Calculated properties

Within r²SCAN, ordered Sr0.5Ca0.5P2 (#5) (at 2 GPa) is found to have a volume per atom of 21.5 Å³ per atom.